Simulation summary

a-HfO2 with a surface OH coverage of 6.7 per nm², reaction Hf(NEtMe)4 → HfC12H32N4(H)* (in which the surface's O-H bond parts, with what it took from the surface in brackets; Hf(NEtMe)4 = tetrakis(ethylmethylamido)hafnium) at a full inhibitor layer of butylphosphonic acid (bound by BuPO3H2 + OH* → PC4H10O3* + H2O; 3.3 per nm²), less one molecule per cell,, 1.19 nm² cell, gas at 10 Pa | transition-state theory on ωB97M-V//r2SCAN+rVV10 (remark: not checked against measurements; from a constrained structure, not a true saddle; one patch of a glass that a learned potential made; with estimated vibrations) | log10 k_r (reverse reaction, k_r in s⁻¹) at 250 °C 5.9
clean TiN(100) surface, H2 adsorbed on a full inhibitor layer of (dimethylamino)dimethyl(octyl)silane (bound by SiMe2(nOct)(NMe2) → SiC12H28N* + ½ H2; 1.1 per nm²), 1.78 nm² cell, gas at 10 Pa | transition-state theory on optB88-vdW//r2SCAN+rVV10 (remark: r2SCAN+rVV10 missed its lab check on layers' densities and losses; the reference surface relaxed to a lower form) | lg θ_eq for molecular adsorption at 250 °C, with no reactions considered -10.4